Within a photovoltaic cell's simulation (drift-diffusion, with HSE06's gap and AMSET on r2SCAN's bands), AgMgGaSe3 (C2221) (light: 520, lifetime: 1, gap: HSE06, bands: semilocal) is found to have an optical-to-electrical conversion efficiency under 520 nm laser irradiation of 51.6 %, a PV cell open circuit voltage under laser light (λ = 520 nm) of 1.57 V, a short-circuit responsivity under a 520 nm laser of 388 mA/W and a J–V curve fill factor at a laser wavelength of 520 nm of 85 %.